Calculated properties

PBE+D3(BJ) gives VSnS4 (P2/m) a net spin moment of 0.1 μB per atom.